DFT results

Ta2AsPO10 (space group P-4m2, tetragonal) was studied in HSE06 hybrid DFT (remark: doubtful: it includes the strain energy of another functional's geometry), where its ΔE_mix vs. P4/nmm TaPO5 and P4/nmm TaAsO5 equals 13.43 meV per atom.